{"compound": "solid Nb(C5H15N2Si)(NtBu)(NMe2)2 (C5H15N2Si has SMILES CN(C)[N-][Si](C)(C)C)", "system": "molecular solid in P21/c, primitive cell of 8 formula units, assumed to pack like the corresponding tantalum compound", "method": "rev-vdW-DF2", "remark": "this method missed its lab check on differences between like compounds; this functional's sublimation energies depend on the pseudopotentials", "static energy of sublimation ΔE_sub, phonons and molecular vibrations excluded [kJ/mol]": 114.4, "Δ_subH at 298 K (approximated by static Δ_subE − 2RT) [kJ/mol]": 109.4, "E(unrelaxed isolated molecule) − E(crystal per molecule) [kJ/mol]": 117.9, "energy change on relaxing an isolated molecule from its crystal geometry [kJ/mol]": -3.5}
{"compound": "solid Ca(C12H26O6)(hfac)2 (C12H26O6 has SMILES COCCOCCOCCOCCOCCOC)", "system": "molecular solid in C2/c, primitive cell of 4 formula units, assumed to pack like the corresponding barium compound", "method": "r²SCAN-D4//rev-vdW-DF2", "remark": "the same calculation in rev-vdW-DF2 missed its lab check on differences between like compounds", "static energy of sublimation ΔE_sub, phonons and molecular vibrations excluded [kJ/mol]": 130.1, "Δ_subH at 298 K (approximated by static Δ_subE − 2RT) [kJ/mol]": 125.1, "D4 dispersion correction to the static sublimation energy [kJ/mol]": 91.3}